DFT results

MgCo2O3 (space group Imm2); PBEsol (remark: not the ground state); maximum atom-resolved spin moment: 2.513 Bohr magnetons